Computed values

[band alignment in G0W0 (on r2SCAN's bands)] TaNb₂N₅ (No. 63), (110)-oriented surface, against: water: height of the G0W0 conduction band minimum above the proton reduction level at pH 7 = -0.80 eV, hole driving force for water oxidation (G0W0, pH 7) = 1.15 eV, G0W0 min(HER margin, OER margin) at pH = 7 = -0.80 eV
[r2SCAN+rVV10] Y₂CoSe₄ (No. 227): ΔEf = -1.57 eV atom⁻¹
[r2SCAN+U] Cu2VO3 (C2/m): volume per atom = 11.8 Å³/atom
[r2SCAN+rVV10] LaRuF₇ (No. 2): crystallographic density Dx = 5.08 g/cm³, energy relative to the most stable decomposition products = 6 meV per atom, energy of cohesion = 5.00 eV atom⁻¹
[r2SCAN] KLaTaMoO₆ (No. 1): ΔEf = -2.85 eV atom⁻¹
[r2SCAN+DMFT at 600 K with a fixed double counting] La2Rh3Bi2 (I213): magnetic-ion contribution to the states at the poorer edge of the DMFT gap (0 if there is no gap or a wide band sets it) = 0.00 %
[HSE06] beryllium tungstate (No. 141): theoretical Eg (direct) = 3.79 eV
[r2SCAN+U] Cr3O8 (P42/mcm): ΔEf = -1.52 eV atom⁻¹
[r2SCAN+U] Cu4FeTiO6 (Cm): theoretical Eg (direct) = 1.30 eV
[HSE06] YZr2NbO8 (I-42m): theoretical band gap Eg = 5.27 eV
[r2SCAN] Cd₂Sc₂O₅ (No. 55): ΔEf = -2.65 eV atom⁻¹
[G0W0@r2SCAN] Cs3Au3Bi2 (R-3m), start: r²SCAN: minimum direct G0W0 band gap (r2SCAN starting point) = 2.05 eV, ΔEg (direct minus fundamental, G0W0 from r²SCAN) = 0.11 eV
[r2SCAN+rVV10] SrTi₂H₆ (No. 166): crystallographic density Dx = 3.70 g/cm³, energy relative to the most stable decomposition products = 70 meV per atom, energy of cohesion = 3.40 eV atom⁻¹, DOS at the Fermi level = 0.15 per eV per atom
[r2SCAN] AuGeNbO₅ (No. 166): volume per atom = 13.0 Å³/atom
[r2SCAN+rVV10] TlAg2IO6 (R-3), (0001) surface: surface energy per unit area = 0.73 J/m2
[r2SCAN+U+rVV10] CrSnF₇ (No. 20): crystallographic density Dx = 4.79 g/cm³, energy relative to the most stable decomposition products = 38 meV per atom